Simulation summary

crystal & space group & case & method & remark & result & lab value \\
\hline
interstitial Ni atom in amorphous hydrogenated silicon carbonitride, a-SiCN:H, containing 39 at.% H & - & averaged over the lowest-energy site in each cell & r²SCAN+rVV10 on r²SCAN geometries & not checked against measurements; the glass is a bond-switching model & (2+/1+) charge transition level above the VBM 0.25 eV; (1+/0) charge transition level above the VBM 1.15 eV; (0/1−) charge transition level above the VBM 2.60 eV & - \\
ZnInGaO4 & R3m & substitutional Au impurity at the Zn site (AuZn) & G0W0@r²SCAN + r²SCAN relaxation energies & spin-orbit coupling matters here, and is left out; less sure for a partly filled d or f shell; the host's gap may be too narrow; not converged with the cell's size; not checked against measurements & (2+/1+) charge transition level above the VBM 0.52 eV; (1+/0) charge transition level above the VBM 2.24 eV; (0/1−) charge transition level above the VBM 2.55 eV & - \\
vacant Ge site in a free-standing single puckered layer of GeS & - & - & rev-vdW-DF2 & one charge is never the lowest in HSE06 (negative U); such values missed their lab check & (0/1−) charge transition level above the VBM 0.98 eV; (0/1−) charge transition level below the CBM 0.67 eV; ε(0/-1) vs. vacuum -4.17 eV; (1−/2−) charge transition level above the VBM 1.29 eV; (1−/2−) charge transition level below the CBM 0.36 eV; ε(-1/-2) vs. vacuum -3.86 eV & - \\
cubic In2O3 & - & substitutional Mo impurity at the In site (MoIn), In site with O coordination number 6 and average bond distance 2.19 Å, supercell moment 0 μB for charge +3, 1 μB for charge +2 & DFT (r2SCAN) & this method missed its lab check & (3+/2+) charge transition level above the VBM 1.06 eV; (3+/2+) charge transition level below the CBM 0.61 eV & - \\
beta-Si3N4 & - & substitutional Re impurity at the Si site (ReSi) & hybrid DFT (HSE06) & spin-orbit coupling matters here, and is left out; less sure for a partly filled d or f shell; the host's gap may be too narrow & (1−/3−) charge transition level above the VBM 4.56 eV; (1−/3−) charge transition level below the CBM 1.21 eV; (3−/4−) charge transition level above the VBM 4.74 eV; (3−/4−) charge transition level below the CBM 1.03 eV & - \\
sinoite (Si2ON2) & - & Al interstitial defect (Al_{i}) & DD-RSH-CAM & a lower state may be missing; the guest may have taken a host atom's site; the host's gap may be too wide; this method missed its lab check & (1+/0) charge transition level above the VBM 5.05 eV; (1+/0) charge transition level below the CBM 3.06 eV; (0/1−) charge transition level above the VBM 5.67 eV; (0/1−) charge transition level below the CBM 2.44 eV; (1−/2−) charge transition level above the VBM 6.32 eV; (1−/2−) charge transition level below the CBM 1.79 eV & - \\
beta-Ga2O3 & - & substitutional Sr impurity at the Ga site (SrGa), at the 4i position with 6 O nearest neighbours at 2.00 Å on average & hybrid DFT (HSE06) & a lower state may be missing; the host's gap may be too narrow; not checked against measurements & (0/1−) charge transition level above the VBM 0.90 eV; (0/1−) charge transition level below the CBM 3.32 eV & - \\
tetragonal BaTiO3 & P4mm & Fe on Ba's site & r²SCAN with HSE06 band edges & the perfect host is probably unstable at 0 K; less sure for a partly filled d or f shell; the host's gap is unsure; this method missed its lab check & (2+/1+) charge transition level above the VBM 1.07 eV; (2+/1+) charge transition level below the CBM 2.24 eV; (1+/0) charge transition level above the VBM 2.20 eV; (1+/0) charge transition level below the CBM 1.10 eV & - \\
H-adatom–W-vacancy complex in a free-standing 2H-WSe2 monolayer & - & - & r²SCAN+rVV10 & such values missed their lab check & (1−/2−) charge transition level above the VBM 1.87 eV; (1−/2−) charge transition level below the CBM -0.17 eV; ε(-1/-2) vs. vacuum -3.47 eV & - \\
an adatom of Ti on free-standing monolayer PdSe2 (pentagonal) & - & - & dielectric-dependent range-separated hybrid r²SCAN & an unsure charge correction; such values missed their lab check & (1−/2−) charge transition level above the VBM 2.88 eV; (1−/2−) charge transition level below the CBM -0.08 eV; ε(-1/-2) vs. vacuum -3.42 eV & - \\
an adatom of Sn on free-standing monolayer 2H-MoTe2 & - & - & hybrid DFT (HSE06) & the defect holds the carrier little better than the perfect sheet does; such values missed their lab check & (0/1−) charge transition level above the VBM 1.57 eV; (0/1−) charge transition level below the CBM 0.00 eV; ε(0/-1) vs. vacuum -3.65 eV & - \\
zincblende Si0.5Ge0.5 & F-43m & substitutional Co impurity at the Si site (CoSi), atomically ordered alloy, net magnetization 2 μB/cell (q = -1), 3 μB/cell (q = -2) & HISS & this method missed its lab check & (1−/2−) charge transition level above the VBM 0.70 eV; (1−/2−) charge transition level below the CBM 0.65 eV & - \\
baddeleyite-type HfO2 & - & substitutional Re impurity at the Hf site (ReHf), lowest formation energy configuration for each q & DFT (r2SCAN) & not checked against measurements & (1+/0) charge transition level above the VBM 2.39 eV; rate of change with pressure of ET − EV for the (+1/0) level 35 meV/GPa; d(EC − ET)/dp, +1/0 level -30 meV/GPa & - \\
Ru_i in a-SiOCN:H (11% H) & - & averaged over the lowest-energy site in each cell & HSE06 on r²SCAN geometries & not checked against measurements; the glass is a bond-switching model & (2+/1+) charge transition level above the VBM 1.11 eV; (1+/0) charge transition level above the VBM 1.90 eV; (0/1−) charge transition level above the VBM 3.52 eV & - \\
hexagonal GaN & - & substitutional As impurity at the N site (AsN) & G0W0@r²SCAN + r²SCAN relaxation energies & the host's gap may be too narrow; not converged with the cell's size; not checked against measurements & (1+/0) charge transition level above the VBM 0.68 eV & GaN (P63mc): defect level above the valence band 0.6 eV (for As, donor-like state, approximate value) \\
monoclinic ZrO2 & - & substitutional Li impurity at the Zr site (LiZr), net magnetization 1 μB (q = -2), 0 μB (q = -3) & HISS & one charge is never the lowest (negative U); this method missed its lab check & (2−/3−) charge transition level above the VBM 1.93 eV; (2−/3−) charge transition level below the CBM 4.21 eV & - \\
scandium ad-atom on a single freestanding sheet of 2H-phase WS2 & - & - & hybrid DFT (HSE06) & such values missed their lab check & (0/1−) charge transition level above the VBM 2.61 eV; (0/1−) charge transition level below the CBM -0.25 eV; ε(0/-1) vs. vacuum -3.50 eV & - \\
amorphous Na2Si2O5 with one added Al atom & - & averaged over the lowest-energy site in each cell & PBEsol on r²SCAN geometries & not checked against measurements; a learned potential made the glass; charge or spin leaves the guest in some cells; inside a band & (1+/0) charge transition level above the VBM 3.71 eV & - \\
A-type La2O3 & - & O–Al defect pair (O_{i}–Al_{La}), lowest formation energy configuration for each q & DD-r²SCAN & the pair may not be bound; not checked against measurements & (1+/0) charge transition level above the VBM 1.46 eV; rate of change with pressure of ET − EV for the (+1/0) level -37 meV/GPa; d(EC − ET)/dp, +1/0 level 40 meV/GPa & - \\
zincblende ZnTe & - & Al interstitial defect (Al_{i}) & hybrid DFT (HSE06) & a lower state may be missing; the guest may have taken a host atom's site; spin-orbit coupling matters here, and is left out; this method missed its lab check & (2+/1+) charge transition level above the VBM 0.66 eV; (2+/1+) charge transition level below the CBM 1.66 eV & - \\
ordered In0.75Al0.25As & P-43m & substitutional Na impurity at the In site (NaIn), ordered phase of the alloy & DD-RSH-CAM & spin-orbit coupling matters here, and is left out; may be too deep; a charge may not be stable; a less sure level & (2+/0) charge transition level above the VBM 0.02 eV; (2+/0) charge transition level below the CBM 1.14 eV & - \\
N_O in amorphous Ga-Zn oxide (Ga:Zn = 1:1) & - & in place of an O atom that had two Ga neighbors at 1.83 and 1.88 Å and one Zn neighbor at 1.99 Å & hybrid DFT (HSE06) & a learned potential made the glass; not checked against measurements, and a related check on crystals missed; one site in one model & (1+/1−) charge transition level above the VBM 1.68 eV & - \\
alpha-quartz GeO2 & P3121 & substitutional Y impurity at the Ge site (YGe) & DD-RSH-CAM & the host's gap may be too wide; this method missed its lab check & (0/1−) charge transition level above the VBM 3.80 eV; (0/1−) charge transition level below the CBM 4.86 eV & - \\
diamond-cubic Ge & Fd-3m & interstitial Fe & DD-RSH-CAM & an unsure finite-size correction; a lower state may be missing; spin-orbit coupling matters here, and is left out; less sure for a partly filled d or f shell; a charge may not be stable; this method missed its lab check & (2+/1+) charge transition level above the VBM 0.26 eV; (2+/1+) charge transition level below the CBM 0.45 eV & - \\
h-BN (monolayer, free-standing), defect: Nb_B & - & - & rev-vdW-DF2 & such values missed their lab check & (2+/1+) charge transition level above the VBM -1.58 eV; ε(+2/+1) vs. vacuum -7.55 eV; (1+/0) charge transition level above the VBM 1.32 eV; ε(+1/0) vs. vacuum -4.65 eV & - \\
3C-SiC & - & substitutional La impurity at the C site (LaC) & r²SCAN with HSE06 band edges & less sure for a partly filled d or f shell; a charge may not be stable; an unsure finite-size correction; this method missed its lab check & (5+/4+) charge transition level above the VBM 0.06 eV; (5+/4+) charge transition level below the CBM 2.17 eV & - \\
amorphous Si4O5N2 with one added Ru atom & - & averaged over the lowest-energy site in each cell & DD-PBE0 on r²SCAN geometries & not checked against measurements; a learned potential made the glass & (1+/0) charge transition level above the VBM 3.77 eV; (0/1−) charge transition level above the VBM 4.89 eV & - \\
zincblende AlAs & - & substitutional Se impurity at the As site (SeAs) & HSE06 + a hydrogenic model with r²SCAN's band mass & this method missed its lab check & (1+/0) charge transition level above the VBM 2.05 eV; (1+/0) charge transition level below the CBM 0.04 eV & - \\
cubic Dy2O3 & - & substitutional S impurity at the O site (SO) & DD-RSH-CAM & the host's gap may be too wide; 4f levels left out & (2+/0) charge transition level above the VBM 2.65 eV; (2+/0) charge transition level below the CBM 4.09 eV; (0/1−) charge transition level above the VBM 6.11 eV; (0/1−) charge transition level below the CBM 0.62 eV & - \\
zincblende InSb & - & substitutional C impurity at the Sb site (CSb) & DD-RSH-CAM + a hydrogenic model with r²SCAN's band mass & an unsure finite-size correction; spin-orbit coupling matters here, and is left out; this method missed its lab check & (0/1−) charge transition level above the VBM 0.02 eV; (0/1−) charge transition level below the CBM 0.42 eV & - \\
amorphous indium zinc oxide (In:Zn = 1:1 in atomic ratio) with interstitial oxygen & - & at a site where it rests at charge 0 as a peroxide ion, with O bonded to Zn at 2.04 Å, In at 2.19 Å, In at 2.21 Å, and O bonded to Zn at 2.16 Å, In at 2.23 Å & DFT (r2SCAN) & a learned potential made the glass; not checked against measurements, and a related check on crystals missed; one site in one model; in a larger cell the conduction band may take its electrons & (0/2−) charge transition level above the VBM 0.40 eV & - \\
wurtzite AlN & - & substitutional Re impurity at the Al site (ReAl) & r²SCAN with HSE06 band edges & spin-orbit coupling matters here, and is left out; less sure for a partly filled d or f shell; an unsure finite-size correction; the host's gap may be too narrow & (3+/2+) charge transition level above the VBM 0.69 eV; (3+/2+) charge transition level below the CBM 4.91 eV & - \\